{"compound": "gaseous Mo(PMe3)", "system": "name: (trimethylphosphine)molybdenum", "method": "binary-encounter-Bethe (BEB) theory on G0W0 levels//ωB97X-D3(BJ)", "remark": "not checked against measurements; a ground state's spin is unsure", "total electron-impact ionization cross section at 50 eV [Å²]": 21.7, "total electron-impact ionization cross section at 70 eV [Å²]": 21.9, "total electron-impact ionization cross section at 100 eV [Å²]": 20.5, "total electron-impact ionization cross section at 200 eV [Å²]": 15.6, "total electron-impact ionization cross section at 500 eV [Å²]": 8.89, "total electron-impact ionization cross section at 1000 eV [Å²]": 5.32}
{"compound": "gaseous CoCp(CO)(CNMe)", "system": "name: carbonyl(cyclopentadienyl)(methyl isocyanide)cobalt", "method": "binary-encounter-Bethe (BEB) theory on Hartree-Fock orbitals with an ωB97M-V threshold", "remark": "not checked against measurements; its ionization threshold is unsure", "total electron-impact ionization cross section at 50 eV [Å²]": 20.1, "total electron-impact ionization cross section at 70 eV [Å²]": 22.0, "total electron-impact ionization cross section at 100 eV [Å²]": 22.2, "total electron-impact ionization cross section at 200 eV [Å²]": 18.6, "total electron-impact ionization cross section at 500 eV [Å²]": 11.6, "total electron-impact ionization cross section at 1000 eV [Å²]": 7.19}
{"compound": "gaseous Au(C2H4)", "system": "name: (ethylene)gold", "method": "binary-encounter-Bethe (BEB) theory on G0W0 levels//ωB97X-D3(BJ)", "remark": "not checked against measurements", "total electron-impact ionization cross section at 50 eV [Å²]": 12.8, "total electron-impact ionization cross section at 70 eV [Å²]": 13.3, "total electron-impact ionization cross section at 100 eV [Å²]": 12.9, "total electron-impact ionization cross section at 200 eV [Å²]": 10.3, "total electron-impact ionization cross section at 500 eV [Å²]": 6.08, "total electron-impact ionization cross section at 1000 eV [Å²]": 3.70}
{"compound": "gaseous SbI2", "system": "name: antimony diiodide", "method": "binary-encounter-Bethe (BEB) theory on G0W0 levels//ωB97X-D3(BJ)", "remark": "not checked against measurements", "total electron-impact ionization cross section at 50 eV [Å²]": 16.6, "total electron-impact ionization cross section at 70 eV [Å²]": 16.0, "total electron-impact ionization cross section at 100 eV [Å²]": 14.3, "total electron-impact ionization cross section at 200 eV [Å²]": 10.1, "total electron-impact ionization cross section at 500 eV [Å²]": 5.45, "total electron-impact ionization cross section at 1000 eV [Å²]": 3.18}